DFT results

We ran r2SCAN on CoIrAl2O8 in Immm and found that its mean distance from Co to its 6 nearest neighbours is 1.860 Å.
We ran PBEsol on Nb4Co5Ni3 in Pm and found that its mean distance from Co to its 6 nearest neighbours is 2.356 Å and its mean distance from Ni to its 6 nearest neighbours is 2.355 Å.